Calculations on Sb₄SeTe₅ in P2/m, #10 with DFT (LDA) (remark: doubtful: the gap is so narrow that the bands may be crossed or inverted) yield a calculated smallest direct gap of 0.026 eV. With DFT (LDA), we obtain for Mn₄AlSnC₂(112̄0) in P6̄m2, #187 (7.3 Å thin film) (remark: not the ground state) a net magnetic moment of 1.06 μB/atom.